Hf₁₉.₅Al₁₃Y₃.₆O₆₃.₉ glass by r2SCAN (remark: a learned potential made the glass) -> static dielectric constant 16.1
Si₁₈.₃Al₈.₃Li₈.₃B₄.₈O₆₀.₃ glass by r²SCAN with HSE06's shift (remark: a learned potential made the glass) -> computed Tauc gap 6.86 eV, refractive index at 633 nm 1.523
amorphous Ni83N17 by r2SCAN (remark: a learned potential made the glass) -> density 8.199 g/cm³, mean coordination 11.1, mean bond length 2.428 Å, formation energy 0.161 eV/atom
amorphous Ge38In16Se46 by r²SCAN with HSE06's shift (remark: a learned potential made the glass) -> refractive index at 1550 nm 3.929
GeTeSe glass (atomic ratio Ge:Te:Se = 14:38:48) by r2SCAN (remark: a learned potential made the glass) -> static dielectric constant 17.9
Hf₃₃.₁Si₅.₄O₃₀.₈N₃₀.₈ glass by r2SCAN (remark: a learned potential made the glass) -> static dielectric constant 21.8
amorphous Co45Fe29B21Ta5 by r2SCAN (remark: a learned potential made the glass) -> density 8.677 g/cm³, mean coordination 12.2, mean bond length 2.453 Å, formation energy -0.00916 eV/atom
GaAgSiS glass (atomic ratio Ga:Ag:Si:S = 15:10:25:50) by r²SCAN+rVV10 (remark: a learned potential made the glass) -> density 3.312 g/cm³, Young's modulus 43.5 GPa, mean coordination 3.37, mean bond length 2.337 Å, formation energy -0.434 eV/atom